Compound; Functional; Remark; Result
the gas-phase ligand exchange Ga(CH3)3 + BCl3 → Ga(CH3)2Cl + BCl2CH3; PW6B95-D3(BJ)//ωB97X-D3(BJ); not checked against measurements; activation enthalpy at 298 K (from separated reactants, singlet path) 19.8 kJ/mol
the gas-phase reaction SbEt3 + NH3 → SbEt2(NH2) + C2H6; PBE0-D3(BJ); "not checked against measurements; the barrier from the reactants' complex may be much higher"; "activation enthalpy at 298 K (one step, from separated reactants) 186.9 kJ/mol; activation entropy at 298 K and 1 bar (one step, from separated reactants) -145 J/(mol K)"
gas-phase reaction Nb(NMe2)5 + H2O → Nb(NMe2)4(OH) + HNMe2; r2SCAN-D4//PBE0-D3(BJ); "not checked against measurements; the reactants first form a complex; the barrier from the reactants' complex may be much higher"; activation enthalpy at 298 K (one step, from separated reactants) -15.5 kJ/mol
gas-phase reaction Pt(MeCp)(CH3)3 → Pt(CH3)2 + cyclo[C(CH3)CHCH(CH3)CHCH]; ωB97M(2)//PBE0-D3(BJ); the same calculation in ωB97M-V missed its lab check on main-group barriers; activation enthalpy at 298 K (one step) 194.7 kJ/mol
gas-phase reaction Al(C2H5)2(EtCp) → AlH(C2H5)(EtCp) + C2H4; rev-vdW-DF2//PBE0-D3(BJ); the same calculation in ωB97M-V missed its lab check on main-group barriers; activation enthalpy at 298 K (one step) 134.3 kJ/mol
gas-phase reaction MoHF5 → MoF4 + HF; ωB97M-V//PBE0-D3(BJ); "not checked against measurements; the products need a change of spin"; "activation enthalpy at 298 K (one step) 62.7 kJ/mol; Gibbs energy of activation at 298 K and 1 bar (one step) 60 kJ/mol; Gibbs energy of activation at 500 K and 1 bar (one step) 59 kJ/mol; Gibbs energy of activation at 700 K and 1 bar (one step) 58 kJ/mol"
gas-phase reaction AlH2Br → AlBr + H2; ωB97M(2)//PBE0-D3(BJ); "the same calculation in ωB97M-V missed its lab check on main-group barriers; the program warned about an electronic state"; activation enthalpy at 298 K (one step) 326.7 kJ/mol
TaCl5 + CH3 → TaCl4 + CH3Cl (abstraction, gas phase); PBE0-D3(BJ)//ωB97X-D3(BJ); "the same calculation in ωB97M-V missed its lab check on activation energies; strong spin-orbit coupling is left out"; activation enthalpy at 298 K (from separated reactants, doublet path) 25.8 kJ/mol
gas-phase reaction AlCl2(NHEt) → AlHCl2 + HN=CHMe; r2SCAN-D4//PBE0-D3(BJ); "not checked against measurements; the saddle lies below the separated products"; activation enthalpy at 298 K (one step) 126.0 kJ/mol
reaction of SiH2I2 with CH3OH to form SiH2IOCH3 and HI in the gas phase; CCSD(T)//ωB97X-D3(BJ); "the same calculation in ωB97M-V missed its lab check on activation energies; a lower saddle may exist; its basis overbinds saddles with such heavy atoms, so the barrier is probably too low"; activation enthalpy at 298 K (from separated reactants, singlet path) 47.9 kJ/mol
gas-phase reaction Be(OiPr)2 → Be(OH)(OiPr) + propene; PBE0-D3(BJ); not checked against measurements; "activation enthalpy at 298 K (one step) 259.3 kJ/mol; activation entropy at 298 K and 1 bar (one step) 4 J/(mol K)"
silyl-transfer reaction TiF4 + Si2H6 → Ti(SiH3)F3 + SiH3F in the gas phase; ωB97M-V//ωB97X-D3(BJ); not checked against measurements; activation enthalpy at 298 K (from separated reactants, singlet path) 153.4 kJ/mol
gas-phase reaction WO(OiPr)4 → WO(OH)(OiPr)3 + propene; ωB97M(2)//PBE0-D3(BJ); not checked against measurements; activation enthalpy at 298 K (one step) 217.6 kJ/mol
gas-phase reaction Ti(NMe2)3(NiPr2) → TiH(NMe2)3 + iPrN=CMe2; PBE0-D3(BJ); not checked against measurements; "activation enthalpy at 298 K (one step) 179.7 kJ/mol; activation entropy at 298 K and 1 bar (one step) -8 J/(mol K)"
gas-phase reaction Ta(OEt)5 + H2 → TaH(OEt)4 + EtOH; PBE0-D3(BJ); "not checked against measurements; the saddle lies below the separated products"; "activation enthalpy at 298 K (one step, from separated reactants) 102.2 kJ/mol; activation entropy at 298 K and 1 bar (one step, from separated reactants) -125 J/(mol K)"
gas-phase reaction NiCp2 + NH3 → NiCp(NH2) + CpH; CCSD(T)//PBE0-D3(BJ); "not checked against measurements; the program warned about an electronic state; the barrier from the reactants' complex may be much higher"; activation enthalpy at 298 K (one step, from separated reactants) 161.3 kJ/mol